H|Ge1Si1|H at −3% strain with 3.1×10¹² electrons per cm²
functional: our DFT code (LDA, charged gate)
Stark shift of the gap: 53 meV
gate voltage: 1.38 V
capacitance-equivalent thickness: 1.87 nm

Br|Si3|CH3 at +2% strain with 12×10¹² electrons per cm²
functional: DFT (r2SCAN)
Stark shift of the gap: 24 meV
gate voltage: 0.792 V
capacitance-equivalent thickness: 1.48 nm

1% tensile-strained Cl/Si$_{4}$/NC with a 2D hole concentration of 2.45e13 cm⁻²
functional: Quantum ESPRESSO (PBE, charged gate)
Stark shift of the gap: -27 meV

H|Si2Ge4|H with 8×10¹² holes per cm²
functional: our DFT code (LDA, charged gate)
Stark shift of the gap: -181 meV

H|Si2Ge1Si1|H at +0.5% strain with 4×10¹² electrons per cm²
functional: Quantum ESPRESSO (PBE, charged gate)
Stark shift of the gap: -97 meV
gate voltage: 1.16 V
capacitance-equivalent thickness: 1.81 nm